First-principles data

orthorhombic Ta2Rh3Pd3 in #47 by r2SCAN meta-GGA → heat of formation -0.5 eV atom⁻¹
Rb2Sn2BiSb in P3m1 by r²SCAN+rVV10 → shortest Sn–Sb bond length 2.93 angstrom, shortest Sn–Bi bond length 2.97 angstrom, shortest Rb–Sb bond length 3.66 angstrom, shortest Rb–Bi bond length 3.69 angstrom
Sr2GeTe4 in P21/m by r²SCAN+rVV10 → pressure coefficient of the band gap dE_g/dP -77.8 meV/GPa, theoretical dE_g/d ln V 2.23 eV, theoretical logarithmic volume derivative of the minimum direct bandgap 1.06 eV, incompressibility K 28.7 GPa
trigonal Mg2PtZn6 in #164 by r2SCAN meta-GGA → absolute value of eQV_zz/h at the zinc nucleus 12.1 MHz, highest-frequency Zn NQR line 3.26 MHz
orthorhombic Hf2Ni3Si4 in #64 by r2SCAN meta-GGA → worst-axis ρ0λ 38.3 ×10⁻¹⁶ Ω m²
rhombohedral SrMn3Br8 in #166 by r²SCAN+U+rVV10 → shortest Mn–Br bond length 2.71 angstrom, shortest Sr–Br bond length 2.96 angstrom
orthorhombic V2NiPt3 in #25 by r2SCAN meta-GGA → average Bader charge of V 1.25 e, average Bader charge of Ni -0.11 e, average Bader charge of Pt -0.80 e
hexagonal LaNi4Zn in #187 by r2SCAN meta-GGA → ħω_p 3.15 eV, √⟨v_F²⟩ 2.96 ×10⁵ m/s, product of resistivity and mean free path 15.8 ×10⁻¹⁶ Ω m², ħω_p,min 2.85 eV, largest principal plasma frequency 3.69 eV, resistivity–mean free path product along the best axis 12.5 ×10⁻¹⁶ Ω m²
LaYH2Cl4 in P-6m2 by r²SCAN+rVV10 → shortest La–H bond length 2.24 angstrom, shortest Y–H bond length 2.24 angstrom, shortest Y–Cl bond length 2.82 angstrom, shortest La–Cl bond length 2.90 angstrom
tetragonal MoCr5Ge2 in #115 by r2SCAN meta-GGA → Mo 4d electron count per atom (filled states) 5.4, centroid of the occupied Mo 4d PDOS (EF = 0) -3.16 eV, Cr 3d electron count per atom (filled states) 5.2, centroid of the occupied Cr 3d PDOS (EF = 0) -2.26 eV, Ge 4s electron count per atom (filled states) 1.2, centroid of the occupied Ge 4s PDOS (EF = 0) -10.36 eV
Pt3Sn in P63/mmc by r2SCAN meta-GGA → Pt 5d electron count per atom (filled states) 9.1, centroid of the occupied Pt 5d PDOS (EF = 0) -3.31 eV, Sn 5s electron count per atom (filled states) 1.4, centroid of the occupied Sn 5s PDOS (EF = 0) -8.69 eV, Sn 5p electron count per atom (filled states) 2.6, centroid of the occupied Sn 5p PDOS (EF = 0) -5.15 eV
triclinic Co4Al11 in #2 by r2SCAN meta-GGA → mean Bader atomic volume of cobalt 26.9 Å^3, mean Bader atomic volume of aluminum 8.6 Å^3